Compound & Case & Method & Result \\
\hline
gas-phase abstraction Ru(Me-amd)2(CO)2 + CH3 → Ru(CH3NC(CH2)NCH3)(Me-amd)(CO)2 + CH4 & Me-amd: N,N'-dimethylacetamidinate & ωB97X-D3(BJ) & first reactant's reacting C–H bond length 1.10 angstrom; C-H Mayer BO (reacting bond, reactant 1) 0.95; first reactant's Hirshfeld charge on ruthenium 0.42 e; q(C) at the reaction center of reactant 1 (Hirshfeld) -0.10 e \\
gas-phase abstraction Co(N,N,N',N'-tetramethylethylenediamine)Cl2 + OH → Co(CH3N(CH3)CH2CHN(CH3)CH3)Cl2 + H2O & tmeda: tetramethylethylenediamine & ωB97X-D3(BJ) & first reactant's reacting C–H bond length 1.11 angstrom; C-H Mayer BO (reacting bond, reactant 1) 0.93; first reactant's Hirshfeld charge on cobalt 0.26 e; q(C) at the reaction center of reactant 1 (Hirshfeld) -0.02 e \\
the gas-phase abstraction Pt(acac)2 + CH3 → Pt(CH3C(O)CHC(CH2)O)(acac) + CH4 & acac: acetylacetonate & ωB97X-D3(BJ) & first reactant's reacting C–H bond length 1.10 angstrom; C-H Mayer BO (reacting bond, reactant 1) 0.96; first reactant's Hirshfeld charge on platinum 0.34 e; q(C) at the reaction center of reactant 1 (Hirshfeld) -0.11 e \\
gas-phase abstraction Cu(P(CH3)3)Cp + OH → Cu(P(CH2)(CH3)2)Cp + H2O & - & ωB97X-D3(BJ) & first reactant's reacting C–H bond length 1.10 angstrom; C-H Mayer BO (reacting bond, reactant 1) 0.94; first reactant's Hirshfeld charge on copper 0.28 e; q(C) at the reaction center of reactant 1 (Hirshfeld) -0.17 e \\
transition state of the gas-phase abstraction Rh(Me-amd)(CO)2 + CH3 → Rh(CH3NC(CH2)NCH3)(CO)2 + CH4 & doublet path; Me-amd: N,N'-dimethylacetamidinate & ωB97X-D3(BJ) & breaking C–H bond length 1.30 angstrom; MBO of the breaking C–H bond 0.54; length of the developing carbon–hydrogen bond 1.39 angstrom; Mayer's bond order for the nascent carbon-hydrogen bond 0.50 \\
reactant adduct of the vapor-phase abstraction step Ta(CH3)3Cl2 + CF3 → Ta(CH2)(CH3)2Cl2 + CHF3 & S = 1/2 & ωB97X-D3(BJ) & distance between the C and H atoms whose bond is broken in the reaction 1.10 angstrom; Mayer bond index of the C-H bond that the reaction cleaves 0.94; r(C–H) for the bond made in the reaction 3.06 angstrom; Mayer bond index of the C-H bond that the reaction creates 0.00 \\
transition state of the gas-phase abstraction Rh(MeCp)(chd) + F → Rh(cyclo[C(CH2)CHCHCHCH])(chd) + HF & doublet path; chd: 1,3-cyclohexadiene & ωB97X-D3(BJ) & breaking C–H bond length 1.37 angstrom; MBO of the breaking C–H bond 0.53; length of the developing fluorine–hydrogen bond 1.17 angstrom; Mayer's bond order for the nascent fluorine-hydrogen bond 0.44 \\
the transition state of the gas-phase abstraction AlH(CH3)2 + O → AlH(CH2)(CH3) + OH & triplet path & ωB97X-D3(BJ) & breaking C–H bond length 1.29 angstrom; MBO of the breaking C–H bond 0.53; length of the developing oxygen–hydrogen bond 1.21 angstrom; Mayer's bond order for the nascent oxygen-hydrogen bond 0.43 \\
the reactant complex of the gas-phase abstraction Ga(CH3)3 + F → Ga(CH2)(CH3)2 + HF & doublet & ωB97X-D3(BJ) & distance between the C and H atoms whose bond is broken in the reaction 1.09 angstrom; Mayer bond index of the C-H bond that the reaction cleaves 0.96; r(F–H) for the bond made in the reaction 2.61 angstrom; Mayer bond index of the F-H bond that the reaction creates 0.00 \\
the transition state of the gas-phase abstraction Si(CH3)3(N(CH3)2) + CF3 → Si(CH3)3(N(CH2)(CH3)) + CHF3 & doublet path & ωB97X-D3(BJ) & breaking C–H bond length 1.22 angstrom; MBO of the breaking C–H bond 0.72; length of the developing carbon–hydrogen bond 1.58 angstrom; Mayer's bond order for the nascent carbon-hydrogen bond 0.30 \\
the gas-phase abstraction Rh(EtCp)(CO)2 + CH3 → Rh(cyclo[C(CH2CH2)CHCHCHCH])(CO)2 + CH4 & - & ωB97X-D3(BJ) & first reactant's reacting C–H bond length 1.10 angstrom; C-H Mayer BO (reacting bond, reactant 1) 0.97; first reactant's Hirshfeld charge on rhodium 0.21 e; q(C) at the reaction center of reactant 1 (Hirshfeld) -0.12 e \\
the gas-phase abstraction Sc(N(CH3)2)3 + NH2 → Sc(CH3NCH2)(N(CH3)2)2 + NH3 & - & ωB97X-D3(BJ) & first reactant's reacting C–H bond length 1.11 angstrom; C-H Mayer BO (reacting bond, reactant 1) 0.95; first reactant's Hirshfeld charge on scandium 0.68 e; q(C) at the reaction center of reactant 1 (Hirshfeld) -0.07 e \\
transition state of the gas-phase abstraction Ni(Me-amd)2 + H → Ni(CH3NC(CH2)NCH3)(Me-amd) + H2 & doublet path; Me-amd: N,N'-dimethylacetamidinate & ωB97X-D3(BJ) & breaking C–H bond length 1.34 angstrom; MBO of the breaking C–H bond 0.49; length of the forming H–H bond 0.95 angstrom; Mayer bond-order index for the developing H-H bond 0.51 \\
the transition state of the gas-phase abstraction Ti(CH3)2Cp2 + O → Ti(CH2)(CH3)Cp2 + OH & triplet path & ωB97X-D3(BJ) & breaking C–H bond length 1.21 angstrom; MBO of the breaking C–H bond 0.64; length of the developing oxygen–hydrogen bond 1.36 angstrom; Mayer's bond order for the nascent oxygen-hydrogen bond 0.35 \\
homogeneous gas-phase step Nb(N(CH3)2)5 + CH3 ⟶ CH4 + Nb(CH3NCH2)(N(CH3)2)4 & - & ωB97X-D3(BJ) & first reactant's reacting C–H bond length 1.10 angstrom; C-H Mayer BO (reacting bond, reactant 1) 0.96; first reactant's Hirshfeld charge on niobium 0.85 e; q(C) at the reaction center of reactant 1 (Hirshfeld) -0.08 e \\
reactant complex of the gas-phase abstraction Ni(dmap)2 + CH3 → Ni(CH3N(CH3)CHCH(CH3)O)(dmap) + CH4 & doublet; dmap: 1-dimethylamino-2-propoxide & ωB97X-D3(BJ) & distance between the C and H atoms whose bond is broken in the reaction 1.10 angstrom; Mayer bond index of the C-H bond that the reaction cleaves 0.90; r(C–H) for the bond made in the reaction 3.24 angstrom; Mayer bond index of the C-H bond that the reaction creates 0.00 \\
gas-phase abstraction Rh(EtCp)(chd) + Br → Rh(cyclo[C(CH2CH2)CHCHCHCH])(chd) + HBr & chd: 1,3-cyclohexadiene & ωB97X-D3(BJ) & first reactant's reacting C–H bond length 1.10 angstrom; C-H Mayer BO (reacting bond, reactant 1) 0.97; first reactant's Hirshfeld charge on rhodium 0.33 e; q(C) at the reaction center of reactant 1 (Hirshfeld) -0.12 e \\
the reactant complex of the gas-phase abstraction Ti(CH3)Cl3 + H → Ti(CH2)Cl3 + H2 & doublet & ωB97X-D3(BJ) & distance between the C and H atoms whose bond is broken in the reaction 1.10 angstrom; Mayer bond index of the C-H bond that the reaction cleaves 0.91; H–H distance (bond formed in the reaction) 3.07 angstrom; H–H Mayer bond order (bond formed in the reaction) 0.00 \\
transition state of the gas-phase abstraction Cu(iPr-amd) + NH2 → Cu(CH3CH(CH3)NC(CH2)NCH(CH3)CH3) + NH3 & doublet path; iPr-amd: N,N'-diisopropylacetamidinate & ωB97X-D3(BJ) & breaking C–H bond length 1.47 angstrom; MBO of the breaking C–H bond 0.53; length of the developing nitrogen–hydrogen bond 1.37 angstrom; Mayer's bond order for the nascent nitrogen-hydrogen bond 0.42 \\
reactant complex of the gas-phase abstraction Sc(Me-amd)Cp2 + CH3 → Sc(CH3NC(CH3)NCH2)Cp2 + CH4 & doublet; Me-amd: N,N'-dimethylacetamidinate & ωB97X-D3(BJ) & distance between the C and H atoms whose bond is broken in the reaction 1.11 angstrom; Mayer bond index of the C-H bond that the reaction cleaves 0.94; r(C–H) for the bond made in the reaction 3.45 angstrom; Mayer bond index of the C-H bond that the reaction creates 0.00 \\